First-principles data

formula, space group, case, theory, remark, result
MgIn₂TiN₄, No. 187, -, GGA-PBEsol, -, hole mass (harmonic mean over directions) 0.381 m_e; shear modulus (Hill average) 50.58 GPa; Young's modulus (Hill average) 136.6 GPa; elastic constant C11 239.4 GPa; elastic constant C12 187.8 GPa; elastic constant C13 92.28 GPa
Sc2TaNbO8, C222, -, GGA-PBEsol, doubtful, hole mass (harmonic mean over directions) 1.821 m_e
CdI2-type hafnium disulfide, -, "2D form, 1-layer", GLLB-SC, -, hole mass (harmonic mean over directions) 0.297 m_e
ordered InTe₀.₅Se₀.₅, No. 8, -, r2SCAN+D3(BJ), -, hole mass (harmonic mean over directions) 0.200 m_e
ordered In₀.₅Ga₀.₅S, No. 160, "2D form, 3 monolayers", rev-vdW-DF2, -, hole mass (harmonic mean over directions) 3.171 m_e
GaB₃P₄, No. 215, -, GGA-PBEsol, -, hole mass (harmonic mean over directions) 0.239 m_e; shear modulus (Hill average) 110.9 GPa; Young's modulus (Hill average) 262.8 GPa; highest zone-centre vibration of the computed cell 710.6 cm⁻¹; energy of mixing from GaP and BP in the F-43m structure 208.6 meV/atom; Poisson's ratio (Hill average) 0.184
TiBr₂Cl₂, No. 3, -, PBE+D3(BJ), doubtful, hole mass (harmonic mean over directions) 1.555 m_e
Sn₃ZnO₄, No. 25, "2D form, 2 monolayers", PBE+D3(BJ), -, hole mass (harmonic mean over directions) 0.739 m_e